Simulation summary

| Crystal | System | Functional | Remark | Result |
|---|---|---|---|---|
| defect complex of an oxygen vacancy and an added sulfur atom near the a-SiO2/a-InGaZnO4 heterointerface (model 2) | 1.2 Å into the amorphous InGaZnO4 from interface 1 | hybrid DFT (HSE06) | one site in one model; a metastable level; the glass itself may hold the carrier; includes a wider rearrangement of the stack; this method missed its lab check | transition level above valence band of amorphous InGaZnO4 (+1/0) 0.64 eV |
| substitutional N on an O site near the amorphous Al2O3/amorphous InGaZnO4 interface | 0.2 Å into the amorphous InGaZnO4 from interface 1 | HISS | one site in one model; the glass itself may hold the carrier; includes a wider rearrangement of the stack; the same calculation in HSE06 missed its lab check | transition level above valence band of amorphous InGaZnO4 (+2/0) 2.91 eV; transition level above valence band of amorphous InGaZnO4 (+2/-1) 2.91 eV |